Calculated properties

ZrO<sub>2</sub> (polar orthorhombic, No. 29) doped with Mg and Mo on 6.25% and 6.25% of the cation sites respectively, at zero stress, single quasirandom Zr<sub>28</sub>Mg<sub>2</sub>Mo<sub>2</sub>O<sub>64</sub> supercell without domain walls, tensor axes: 1 long axis, 3 along P (P = 0 in fluorite) by LDA (remark: not checked against measurements) → piezoelectric constant d33 -3.6 pm/V, piezoelectric constant d31 -2.6 pm/V, piezoelectric constant d32 -2.7 pm/V, piezoelectric constant d15 -2.9 pm/V, piezoelectric constant d24 10.6 pm/V, piezoelectric constant d33,f of a clamped film (along c) -5.34 pm/V
Al- and H-doped o-HfO<sub>2</sub> (Pca2₁), Al on 6.25% of cation sites and H on 3.12% of anion sites, at zero stress, single quasirandom Hf<sub>30</sub>Al<sub>2</sub>O<sub>62</sub>H<sub>2</sub> supercell without domain walls, tensor axes: 1 long axis, 3 along P (P = 0 in fluorite) by r²SCAN+rVV10 (remark: not checked against measurements) → piezoelectric constant d33 -2.9 pm/V, piezoelectric constant d31 -3.3 pm/V, piezoelectric constant d32 -1.7 pm/V, piezoelectric constant d15 -3.8 pm/V, piezoelectric constant d24 6.4 pm/V, piezoelectric constant d33,f of a clamped film (along c) -4.39 pm/V
ZrO<sub>2</sub> (polar orthorhombic, No. 29) doped with Sr and Ta on 6.25% and 12.5% of the cation sites respectively, at zero stress, single quasirandom Zr<sub>26</sub>Ta<sub>4</sub>Sr<sub>2</sub>O<sub>64</sub> supercell without domain walls, tensor axes: 1 long axis, 3 along P (P = 0 in fluorite) by HSE06 (remark: not checked against measurements) → piezoelectric constant d33 -1.1 pm/V, piezoelectric constant d31 -11.4 pm/V, piezoelectric constant d32 -2.9 pm/V, piezoelectric constant d15 -6.4 pm/V, piezoelectric constant d24 10.1 pm/V, piezoelectric constant d33,f of a clamped film (along c) -4.16 pm/V
HfO<sub>2</sub> (polar orthorhombic, No. 29) doped with Al and Mo on 12.5% and 6.25% of the cation sites respectively, at zero stress, single quasirandom Hf<sub>26</sub>Al<sub>4</sub>Mo<sub>2</sub>O<sub>64</sub> supercell without domain walls, tensor axes: 1 long axis, 3 along P (P = 0 in fluorite) by PBEsol (remark: not checked against measurements; uncertain, as one strain is very soft) → piezoelectric constant d33 -2.9 pm/V, piezoelectric constant d31 -11.8 pm/V, piezoelectric constant d32 -2.4 pm/V, piezoelectric constant d15 -13.8 pm/V, piezoelectric constant d24 8.1 pm/V
ZrO<sub>2</sub> (polar orthorhombic Pca2₁) doped with Eu on 6.25% of the cation sublattice and charge-balanced by vacancies on 1.56% of O sites, at zero stress, single quasirandom Zr<sub>30</sub>Eu<sub>2</sub>O<sub>63</sub> supercell without domain walls, tensor axes: 1 long axis, 3 along P (P = 0 in fluorite) by PBEsol (remark: not checked against measurements) → piezoelectric constant d33 -1.9 pm/V, piezoelectric constant d31 0.5 pm/V, piezoelectric constant d32 -3.7 pm/V, piezoelectric constant d15 -0.4 pm/V, piezoelectric constant d24 12.9 pm/V, piezoelectric constant d33,f of a clamped film (along c) -3.08 pm/V
wurtzite GaN with Be on 12.5% of the cation sites and Ge on 12.5% of the cation sites, stress-free, one quasi-random Ga36Be6Ge6N48 cell, single domain by LDA (remark: the same calculation in r2SCAN+rVV10 missed its lab check) → piezoelectric constant d33 2.4 pm/V, piezoelectric constant d31 -1.3 pm/V, piezoelectric constant d15 -2.8 pm/V, piezoelectric constant d33,f of a clamped film (along c) 1.74 pm/V
HfO<sub>2</sub> (polar orthorhombic Pca2₁) doped with Tm on 6.25% of the cation sublattice and charge-balanced by vacancies on 1.56% of O sites, at zero stress, single quasirandom Hf<sub>30</sub>Tm<sub>2</sub>O<sub>63</sub> supercell without domain walls, tensor axes: 1 long axis, 3 along P (P = 0 in fluorite) by PBEsol (remark: not checked against measurements) → piezoelectric constant d33 -2.0 pm/V, piezoelectric constant d31 -2.1 pm/V, piezoelectric constant d32 -2.0 pm/V, piezoelectric constant d15 -2.2 pm/V, piezoelectric constant d24 7.6 pm/V, piezoelectric constant d33,f of a clamped film (along c) -3.28 pm/V
Hf<sub>0.5</sub>Zr<sub>0.5</sub>O<sub>2</sub> (polar orthorhombic, No. 29) doped with Y and Mo on 12.5% and 6.25% of the cation sites respectively, at zero stress, single quasirandom Hf<sub>13</sub>Zr<sub>13</sub>Y<sub>4</sub>Mo<sub>2</sub>O<sub>64</sub> supercell without domain walls, tensor axes: 1 long axis, 3 along P (P = 0 in fluorite) by PBEsol (remark: not checked against measurements) → piezoelectric constant d33 -2.9 pm/V, piezoelectric constant d31 -4.9 pm/V, piezoelectric constant d32 -2.3 pm/V, piezoelectric constant d15 -4.5 pm/V, piezoelectric constant d24 9.3 pm/V, piezoelectric constant d33,f of a clamped film (along c) -5.06 pm/V
ZrO<sub>2</sub> (polar orthorhombic, No. 29) doped with Al and V on 3.12% and 3.12% of the cation sites respectively, at zero stress, single quasirandom Zr<sub>30</sub>AlVO<sub>64</sub> supercell without domain walls, tensor axes: 1 long axis, 3 along P (P = 0 in fluorite) by HSE06 (remark: not checked against measurements) → piezoelectric constant d33 -1.9 pm/V, piezoelectric constant d31 -8.8 pm/V, piezoelectric constant d32 -1.8 pm/V, piezoelectric constant d15 -10.6 pm/V, piezoelectric constant d24 11.2 pm/V, piezoelectric constant d33,f of a clamped film (along c) -4.29 pm/V
polar orthorhombic (Pca21) Hf0.5Zr0.5O2 with Si on 6.25% of the cation sites and Ce on 6.25% of the cation sites, stress-free, one quasi-random Hf14Zr14Si2Ce2O64 cell, single domain, axis 1 the long one and 3 along the polarization as counted from fluorite by PBEsol (remark: not checked against measurements) → piezoelectric constant d33 -4.0 pm/V, piezoelectric constant d31 -2.4 pm/V, piezoelectric constant d32 -4.1 pm/V, piezoelectric constant d15 -3.7 pm/V, piezoelectric constant d24 12.1 pm/V, piezoelectric constant d33,f of a clamped film (along c) -6.11 pm/V
polar orthorhombic (Pca2_1) ZrO<sub>2</sub>, La on 3.12% of cation sites, Sc on 3.12% of cation sites, compensating O vacancies on 1.56% of O sites, at zero stress, single quasirandom Zr<sub>30</sub>LaScO<sub>63</sub> supercell without domain walls, tensor axes: 1 long axis, 3 along P (P = 0 in fluorite) by r²SCAN+rVV10 (remark: not checked against measurements) → piezoelectric constant d33 -2.7 pm/V, piezoelectric constant d31 -1.9 pm/V, piezoelectric constant d32 -4.0 pm/V, piezoelectric constant d15 -3.0 pm/V, piezoelectric constant d24 7.7 pm/V, piezoelectric constant d33,f of a clamped film (along c) -4.60 pm/V
ZrO<sub>2</sub> (polar orthorhombic, No. 29) doped with La and Mo on 12.5% and 6.25% of the cation sites respectively, at zero stress, single quasirandom Zr<sub>26</sub>La<sub>4</sub>Mo<sub>2</sub>O<sub>64</sub> supercell without domain walls, tensor axes: 1 long axis, 3 along P (P = 0 in fluorite) by LDA (remark: not checked against measurements; uncertain, as one strain is very soft) → piezoelectric constant d33 -8.6 pm/V, piezoelectric constant d31 1.3 pm/V, piezoelectric constant d32 2.5 pm/V, piezoelectric constant d15 2.2 pm/V, piezoelectric constant d24 23.1 pm/V